{"formula": "added Mn atom in a-HfSiO₄", "case": "charge state q = +2, arithmetic mean over cells", "xc": "r²SCAN", "remark": "a learned potential made the glass", "Mn Bader charge, initial configuration of migration [e]": 1.55, "total spin moment at the initial state (IS) of the hop [Bohr magnetons]": 5, "dNN(Mn) in the initial state of migration [angstrom]": 2.07, "initial-state strain energy of the glass matrix for migration [eV]": 2.11}
{"formula": "extra Mn atom in porous OSG (SiCOH) with CH3:Si = 2:3", "case": "charge state q = 0, arithmetic mean over cells", "xc": "r²SCAN", "remark": "the glass is a bond-switching model", "Q_Bader(Mn) at the saddle point of the migration path [e]": 0.74, "total magnetic moment at the transition state of migration [Bohr magnetons]": 5, "dNN(Mn) at the migration transition state [angstrom]": 1.64, "host strain energy at the saddle point of the hop [eV]": 3.25}